DFT results

Co₂La₂B₃C (P1) was studied in MACE-MPA-0 (machine-learned potential), where its heat of formation equals -0.30 eV/atom. Al₄InAs₄Sb (Cm) was studied in r²SCAN, where its CBM effective mass equals 0.11 m_0. Mo₃TaTi₂ (P4mm) was studied in r²SCAN, where its volume equals 16.2 Å^3/atom. The (001) surface of IrTiGe (Pnma) (11.0 Å thick film) was studied in GGA-PBEsol, where its E_vac − E_F equals 4.20 eV. The (100) surface of GaCuSrN (P4/nmm) (7.5 Å thick film) was studied in HSE (remark: doubtful), where its E_vac − E_F equals 2.70 eV. In at the Sr position in strontium peroxide (SrO₂) (Cmcm) (1 of 12 replaced) was studied in r2SCAN-L, where its net spin magnetic moment per cell equals 1 Bohr magnetons and its largest atomic spin magnetic moment equals 0.250 Bohr magnetons. Within r²SCAN, Ni7Cu2 (P-62m) is found to have a N(E) within ~0.4 eV of E_F of 1.043 states/eV per atom, a degree of spin polarisation around E_F of -69.57 % and a largest atomic spin magnetic moment of 0.791 Bohr magnetons. Within HISS, In substituting for Al (next to 10 Al and 3 Co) in Co2Al5 (P63/mmc) (1 in 20) is found to have a N(E) within ~0.4 eV of E_F of 0.133 states/eV per atom. In at the Pb position in Zn₃PbS₄ (P4̄3m) (1 of 4 replaced) was studied in HSE, where its calculated max. energy gap near E_F equals 1.454 eV and its calculated ε(lowest unoccupied) − ε(highest occupied) equals 0.000 eV. Within PET-OMat-S (machine-learned potential), the (101) surface of In₃La₅ (I4/mcm) (11.0 Å thick film) is found to have a surface energy γ of 0.67 J/m2. ReTl₂Br₆ (C2/m) was studied in vdW-DF2 (remark: not the ground state), where its CBM effective mass equals 0.80 m_0. The (010) surface of PbCd2SeTe2 (Cm) (4.5 Å film) was studied in GGA-PBEsol, where its calculated direct gap E_g,dir equals 1.941 eV.